DFT results

When Na2GeN2 in I4/mmm, #139 is calculated with GAM, the lowest zone-centre optic mode frequency (negative when imaginary) is 103.0 1/cm.

When Cd4RbP2As in R-3m, #166 (+1.5% biaxial strain in the (0001) plane, other dimensions held) is calculated with MACE-MPA-0 (machine-learned potential), the lowest zone-centre optic mode frequency (negative when imaginary) is 35.92 1/cm.

We ran PBEsol on Ta3Mo5 in P4mm and found that its lowest zone-centre optic mode frequency (negative when imaginary) is 59.95 1/cm, its ρ_ph(300 K) in the ab plane is 5.190 μΩ-cm, its ρ_ph(300 K) along c is 8.847 μΩ-cm, its λ is 0.237 and its 300 K electron mean free path is 16.95 nm.

We ran GFN1-xTB (tight binding) on GeSn2 in P3m1, #156 (+4.5% uniaxial strain along [0001]) and found that its lowest zone-centre optic mode frequency (negative when imaginary) is 20.60 1/cm.

We ran SevenNet-l3i5 (machine-learned potential) on Cs3H2F in Immm, #71 and found that its lowest zone-centre optic mode frequency (negative when imaginary) is -40.39 1/cm.

We ran HSE06 on Ir3Ti2La in P4/mmm, #123 and found that its lowest zone-centre optic mode frequency (negative when imaginary) is 74.76 1/cm.

We ran PET-OMat-S (machine-learned potential) on Ni2LaMgP2 in P-3m1, #164 and found that its lowest zone-centre optic mode frequency (negative when imaginary) is 117.7 1/cm.

When strontium carbonate in R3m, #160 (+1.5% uniaxial strain along [0001]) is calculated with r²SCAN, the lowest zone-centre optic mode frequency (negative when imaginary) is 129.2 1/cm.

When Ni2ZrSi2 in I4/mmm, #139 (+1.2% biaxial strain in the (001) plane) is calculated with PBEsol, the lowest zone-centre optic mode frequency (negative when imaginary) is 163.8 1/cm.

We ran r²SCAN on NiIr5 in P4/mmm, #123 (+1% biaxial strain in the (110) plane) and found that its lowest zone-centre optic mode frequency (negative when imaginary) is 74.46 1/cm.

We ran r²SCAN on SnLi2RbCsSe4 in P2, #3 and found that its lowest zone-centre optic mode frequency (negative when imaginary) is 28.12 1/cm.

We ran r²SCAN on CdPd5As in P4/mmm and found that its lowest zone-centre optic mode frequency (negative when imaginary) is 85.28 1/cm.